DFT results

r2SCAN run on interfacial Cl in the Cu(111)/Ti-TiN(111) coincidence interface (Ti-terminated TiN), substituting on the most compressed Cu site, one solute atom per 0.66 nm², matched at 4:3 surface cells, rotated by 30°, TiN strained by -2.4% and -2.4% (remark: not checked against measurements; an idealized interface, with no sites tried inside the TiN) finished: segregation energy from a substitutional site in bulk Cu (negative if bound) = 0.01 eV
r2SCAN run on fcc Cu symmetric tilt Σ5 (310)/[001] GB with Si solute, substituting on the most open Cu site, one solute atom per 0.81 nm² (remark: this method missed its lab check) finished: segregation energy from a substitutional site in bulk Cu (negative if bound) = 0.27 eV